Zn0.5Si0.2W0.2Ge0.1O1.7 glass by r2SCAN (remark: a learned potential made the glass) → ε_s 9.32
Ge0.4Te0.5Se0.1 glass by r2SCAN (remark: a learned potential made the glass) → ε_s 27.1
amorphous Ge35Sb15Se50 by r2SCAN (remark: a learned potential made the glass) → ε_s 23.7
Ti0.58Nb0.33Zr0.09O2.165 glass by r2SCAN (remark: a learned potential made the glass) → ε_s 28.6
H40N17O10Si33 glass (density 2.318 g/cm³) by r2SCAN (remark: a learned potential made the glass) → ε_s 6.99
Si0.87Al0.13OxNy glass (N/(N+O) = 0.55) by r2SCAN (remark: a learned potential made the glass) → ε_s 7.09
Ge35Se26Te39 glass by r2SCAN (remark: a learned potential made the glass) → ε_s 15.5
Si0.9Mg0.1OxNy glass (N/(N+O) = 0.16) by r2SCAN (remark: a learned potential made the glass) → ε_s 5.21
Si33Te67 glass by r2SCAN (remark: a learned potential made the glass) → ε_s 10.6
amorphous Si oxynitride with 18% N by r2SCAN (remark: a learned potential made the glass) → ε_s 4.60
amorphous Si38Y37B25 oxide by r2SCAN (remark: a learned potential made the glass) → ε_s 8.78
amorphous Hf89La11 oxide by r2SCAN (remark: a learned potential made the glass) → ε_s 19.8
Si0.25B0.2C0.35N0.2 glass (density 2.934 g/cm³) by r2SCAN (remark: a learned potential made the glass) → ε_s 11.9
Ag7Sb43Se50 glass by r2SCAN (remark: a learned potential made the glass) → ε_s 26.9
C0.37H0.32Si0.31 glass (density 2.100 g/cm³) by r2SCAN (remark: a learned potential made the glass) → ε_s 6.41
H0.45Si0.23C0.2N0.12 glass (density 2.368 g/cm³) by r2SCAN (remark: a learned potential made the glass) → ε_s 7.48